Simulation summary

Task: estimate the GGA-PBE result for a neutral Ga vacancy in ordered CuAl₀.₅Ga₀.₅S₂ in #164 (32-site supercell).
Answer: mean outward shift of the defect site's first shell of neighbours 0.033 Å and largest shift of a host atom 0.427 Å

Task: estimate the PBE+D3 result for InAlS₃ in #8 (remark: doubtful).
Answer: electron effective mass 0.41 m_e

Task: estimate the r²SCAN result for Hf₇ZrCN₇ in #1.
Answer: lattice constant a 3.162 Å, lattice constant b 5.474 Å and lattice constant c 11.34 Å

Task: estimate the HSE result for HgZn3S4 in P-4m2 (under +1.2% of biaxial strain in the (001) plane (on the ordered crystal's own axes)).
Answer: computed widest gap near the Fermi level 2.303 eV and computed gap between filled and empty levels 2.303 eV

Q: What does GGA-PBEsol give for hcp cesium(0001) surface (film thickness 17.6 Å)?
A: The density of states within about 0.2 eV of the Fermi level is 1.254 states/eV per atom.

Task: estimate the r²SCAN result for CuZnO₂ in #156.
Answer: density of states within about 0.4 eV of the Fermi level 0.687 states/eV per atom

Task: estimate the GGA-PBEsol result for ordered K₂Se₀.₅Te₀.₅(112̄0) surface in #166 (film thickness 8.3 Å).
Answer: surface energy 0.24 J/m2

Task: estimate the GGA-PBEsol result for the (100) surface of LiCoPO4 in I-4 (7.1 Å film).
Answer: ionization potential 5.66 eV

Task: estimate the GGA-PBEsol result for PtAl(110) surface in #123 (film thickness 4.5 Å).
Answer: surface energy 1.20 J/m2

Q: What does GGA-PBEsol give for NbNO(110) surface in #109 (film thickness 7.0 Å)?
A: The ionization potential is 6.35 eV.

Task: estimate the MACE-MPA-0+D3(BJ) (machine-learned potential) result for ordered In₀.₅Ga₀.₅Te₀.₅Se₀.₂₅S₀.₂₅ in #8.
Answer: bulk modulus 27 GPa

Q: What does GGA-PBE give for the (100) surface of Sc5AlN6 in C2/m (13.4 Å film)?
A: The ionization potential is 3.33 eV.

Q: What does PET-OMAD-S (machine-learned potential) give for Cs4SnGeICl11 in Cm?
A: The transverse speed of sound in a polycrystal is 1.301 km/s and the elastic Debye temperature is 136.3 K.

Task: estimate the GGA-PBEsol result for BeCd2Te3 in Imm2.
Answer: volume 29.6 Å³/atom

Q: What does GGA-PBEsol give for TaNbO₅ in #12?
A: The density is 6.094 g/cm³, the mean distance to the nearest neighbour is 1.926 Å, the lattice constant a is 7.678 Å, the lattice constant b is 7.716 Å, the lattice constant c is 6.800 Å and the β of the conventional cell is 106.8 °.

Q: What does GGA-PBEsol give for a neutral Al vacancy (next to 10 Al and 2 Ni) in Ni2Al5 in C2/m (28-atom cell)?
A: The density of states within about 0.4 eV of the Fermi level is 0.366 states/eV per atom.